Simulation summary

We ran PBE0 on a beryllium divacancy (VBe–VBe) in wurtzite beryllium oxide (remark: v_Be–v_Be(-3) may not be converged; v_Be–v_Be can rearrange into a lower defect) and found that its ε(-3/-2) − E$_v$ is 3.27 eV.
When a pair made of substitutional calcium on the yttrium site and an oxygen-site vacancy (CaY–VO) in C-type yttrium oxide is calculated with DFT-r2SCAN, the ε(0/+1) − E$_v$ is 2.68 eV and the ε(-1/0) − E$_v$ is 3.91 eV.
We ran r2SCAN+rVV10 with HSE06 band edges on Se on Sb's site in Ga4SnSb2Se (I-42m) and found that its ε(0/+1) − E$_v$ is 0.67 eV and its E$_c$ − ε(0/+1) is 0.00 eV.
When substitutional chlorine on the oxygen site (ClO) in C$_6$H$_{12}$O$_2$ (No. 2) (site 2i at 0.37 0.2 0.49) is calculated with DFT-HSE06, the ε(0/+1) − E$_v$ is 2.88 eV, the E$_c$ − ε(0/+1) is 4.25 eV, the ε(-1/0) − E$_v$ is 5.62 eV and the E$_c$ − ε(-1/0) is 1.50 eV.
We ran r2SCAN+rVV10 with HSE06 band edges on interstitial cadmium (Cd$_{i}$) in KCdSb (No. 129) (remark: further charges may be stable) and found that its ε(0/+1) − E$_v$ is 0.22 eV and its E$_c$ − ε(0/+1) is 0.15 eV.
When substitutional chromium on the tin site (CrSn) in NaSn$_2$(PO$_4$)$_3$ (No. 167) is calculated with DFT-HSE06, the ε(0/+1) − E$_v$ is 0.08 eV, the E$_c$ − ε(0/+1) is 5.28 eV, the ε(-1/0) − E$_v$ is 1.58 eV and the E$_c$ − ε(-1/0) is 3.78 eV.
We ran DFT-HSE06 on substitutional silicon on the boron site (SiB) in KNa$_2$BO$_3$ (No. 59) and found that its ε(0/+1) − E$_v$ is 2.44 eV, its E$_c$ − ε(0/+1) is 2.24 eV, its ε(-1/0) − E$_v$ is 3.93 eV and its E$_c$ − ε(-1/0) is 0.75 eV.
We ran r2SCAN+rVV10 with HSE06 band edges on Se vacancy in Ga2SbSe4 (P4/nnc) and found that its ε(0/+2) − E$_v$ is 0.79 eV, its E$_c$ − ε(0/+2) is 1.69 eV, its ε(-2/0) − E$_v$ is 1.44 eV, its E$_c$ − ε(-2/0) is 1.05 eV, its ε(-3/-2) − E$_v$ is 1.88 eV and its E$_c$ − ε(-3/-2) is 0.60 eV.
We ran r2SCAN with HSE06 band edges on substitutional chlorine on the oxygen site (ClO) in LiC$_2$O$_2$ (No. 12) (site 4h at 0 0.26 0.5) (remark: further charges may be stable) and found that its ε(0/+1) − E$_v$ is 1.06 eV and its E$_c$ − ε(0/+1) is 2.64 eV.
When a potassium-site vacancy (VK) in K$_2$Mg$_2$AsP (No. 99) (site 1a at 0 0 0) is calculated with r2SCAN+rVV10 with HSE06 band edges, the ε(-1/0) − E$_v$ is 0.15 eV and the E$_c$ − ε(-1/0) is 2.12 eV.
We ran DD-RSH-CAM on antisite sulfur on the germanium sublattice (SGe) in germanium disulfide (No. 122) and found that its ε(-2/-1) − E$_v$ is 2.65 eV and its E$_c$ − ε(-2/-1) is 1.78 eV.
We ran DFT-HSE06 on substitutional calcium on the sodium site (CaNa) in beta-sodium borohydride (No. 137) and found that its ε(0/+1) − E$_v$ is 6.59 eV, its E$_c$ − ε(0/+1) is 1.03 eV, its ε(-1/0) − E$_v$ is 7.32 eV and its E$_c$ − ε(-1/0) is 0.30 eV.